Simulation summary

1. amorphous Ga-Zn mixed oxide with a molar Ga-to-Zn ratio of 1:2, O atom (bonded to 2 Ga and 1 Zn; 3.41 Å from the defect) at an O vacancy (charge +2; the missing O was bonded to 1 Ga and 2 Zn; nearest metals Zn at 1.9 Å, Ga at 2.2 Å, Zn at 2.6 Å, Ga at 3.2 Å and Ga at 3.9 Å): LAK on r2SCAN geometries (remark: such values missed their lab check; a learned potential made the glass; includes a lasting rearrangement of the glass) quadrupole coupling C_Q of ¹⁷O 4.57 MHz
2. amorphous In-Zn mixed oxide with a molar In-to-Zn ratio of 1:2, O atom (bonded to 3 In and 1 Zn at 1.97 to 2.63 Å), defect-free, quenched sample 3: r2SCAN with semicore states (remark: such values missed their lab check; a learned potential made the glass) quadrupole coupling C_Q of ¹⁷O -2.23 MHz
3. amorphous Ga2O3, O atom (bonded to 3 Ga; 2.30 Å from the defect) at an O vacancy holding two H (charge 0; as two H on metals; the missing O was bonded to 3 Ga; nearest metals Ga at 1.7 Å, Ga at 2.1 Å, Ga at 2.9 Å, Ga at 3.2 Å and Ga at 3.5 Å): LAK on r2SCAN geometries (remark: such values missed their lab check; a learned potential made the glass) quadrupole coupling C_Q of ¹⁷O 5.27 MHz
4. amorphous InGaZnO_x (In/Ga/Zn molar ratio 1/1/4), O atom (bonded to 1 Ga and 2 Zn; to 1 Ga and 3 Zn without the defect; 3.36 Å from the defect) at an O vacancy holding one H (charge -1; as H on metal; the missing O was bonded to 1 In and 3 Zn; nearest metals Zn at 1.7 Å, Zn at 1.9 Å, Zn at 2.0 Å, In at 2.4 Å and Zn at 3.6 Å): HSE06 on r2SCAN geometries (remark: such values missed their lab check; a learned potential made the glass; it may ionize in a larger cell; metals trap two of the electrons, and in HSE06 such forms are almost never as stable as charge +1; includes a lasting rearrangement of the glass) quadrupole coupling C_Q of ¹⁷O 4.79 MHz
5. amorphous InGaZnO4 generated with a cooling rate of 3 K/ps, O atom (bonded to 2 In and 1 Ga at 1.83 to 2.07 Å), defect-free, quenched sample 6: r2SCAN with semicore states (remark: such values missed their lab check; a learned potential made the glass) quadrupole coupling C_Q of ¹⁷O 5.45 MHz
6. amorphous InGaZnO_x (In/Ga/Zn molar ratio 1/4/1), O atom (bonded to 1 In, 1 Ga and 1 Zn at 1.91 to 2.10 Å), defect-free, quenched sample 4: r2SCAN with semicore states (remark: such values missed their lab check; a learned potential made the glass) quadrupole coupling C_Q of ¹⁷O 5.05 MHz
7. amorphous In-Zn mixed oxide with a molar In-to-Zn ratio of 2:1, O atom (bonded to 2 In and 1 Zn; 3.01 Å from the defect) at an O vacancy (charge 0; the missing O was bonded to 3 In; nearest metals In at 1.6 Å, In at 2.0 Å, In at 2.4 Å, Zn at 3.1 Å and In at 3.5 Å): r2SCAN (remark: such values missed their lab check; a learned potential made the glass) quadrupole coupling C_Q of ¹⁷O 4.35 MHz, field-gradient asymmetry η 0.56
8. amorphous In-Ga mixed oxide with a molar In-to-Ga ratio of 2:1, O atom (neighbours Ga at 2.04 Å (which has 5 O), In at 2.07 Å (5 O), In at 2.24 Å (4 O), In at 2.27 Å (5 O); 2.57 Å from the defect) at an O vacancy holding one H (charge -1; as H on metal; the missing O was bonded to 4 In; nearest metals In at 2.1 Å, In at 2.2 Å, In at 2.3 Å, In at 2.4 Å and Ga at 2.7 Å): HSE06 on r2SCAN geometries (remark: such values missed their lab check; a learned potential made the glass; it may ionize in a larger cell; metals trap two of the electrons, and in HSE06 such forms are almost never as stable as charge +1) quadrupole coupling C_Q of ¹⁷O -2.58 MHz, field-gradient asymmetry η 0.16
9. amorphous Ga-Zn mixed oxide with a molar Ga-to-Zn ratio of 1:1, O atom (bonded to 2 Ga and 1 Zn; 2.88 Å from the defect) at an O vacancy holding one H (charge +1; as H on metal; the missing O was bonded to 2 Ga and 1 Zn; nearest metals Zn at 1.9 Å, Ga at 2.0 Å, Ga at 3.1 Å, Zn at 3.3 Å and Zn at 3.5 Å): HSE06 on r2SCAN geometries (remark: such values missed their lab check; a learned potential made the glass; the sign means little, as η is near 1) quadrupole coupling C_Q of ¹⁷O -3.39 MHz
10. amorphous In-Ga mixed oxide with a molar In-to-Ga ratio of 1:5, O atom (bonded to 3 Ga; 3.28 Å from the defect) at interstitial H (charge -1; as a hydroxyl; nearest metals Ga at 2.2 Å, Ga at 2.3 Å, In at 2.7 Å, Ga at 3.3 Å and Ga at 3.6 Å): HSE06 on r2SCAN geometries (remark: such values missed their lab check; a learned potential made the glass; the structure isn't a minimum in HSE06; it may ionize in a larger cell; metals trap two of the electrons, and in HSE06 such forms are almost never as stable as charge +1) quadrupole coupling C_Q of ¹⁷O 5.89 MHz
11. amorphous In-Ga mixed oxide with a molar In-to-Ga ratio of 1:1, O atom (bonded to 2 In and 1 Ga; 3.31 Å from the defect) at an O vacancy (charge 0; the missing O was bonded to 1 In and 2 Ga; nearest metals Ga at 1.4 Å, In at 1.9 Å, Ga at 2.2 Å, In at 3.6 Å and Ga at 3.7 Å): r2SCAN (remark: such values missed their lab check; a learned potential made the glass) quadrupole coupling C_Q of ¹⁷O 5.20 MHz, field-gradient asymmetry η 0.06
12. amorphous In-Ga mixed oxide with a molar In-to-Ga ratio of 1:2, O atom (bonded to 3 Ga; 3.97 Å from the defect) at an O vacancy holding two H (charge +2; as one H on metal and a hydroxyl; the missing O was bonded to 2 Ga; nearest metals Ga at 1.8 Å, Ga at 2.0 Å, Ga at 2.7 Å, In at 3.3 Å and In at 3.5 Å): r2SCAN (remark: such values missed their lab check; a learned potential made the glass) quadrupole coupling C_Q of ¹⁷O 5.79 MHz, field-gradient asymmetry η 0.63